{"compound": "bare RuAl(110)", "system": "surface Ru atom (bonded to 6 Al and 4 Ru, and to C and Si of the adsorbate; 0.3 Å above the adsorbate-free surface's top heavy atom) beside reacted SiMe3(NHSiMe3) (split into C5H16NSi2 (on Ru) and CH3 (on Ru)), coverage 1.00 per nm²", "method": "r²SCAN ΔSCF on r²SCAN+rVV10 geometries", "remark": "its lab check passed, but had no case like this; other products may be lower", "XPS chemical shift of Ru 3d5/2 from the substrate component [eV]": 0.42, "Ru 3d5/2 core-level shift excluding final-state screening, relative to the same line of the substrate [eV]": 0.42, "final-state contribution to the Ru 3d5/2 core-level shift relative to the substrate peak [eV]": 0.00}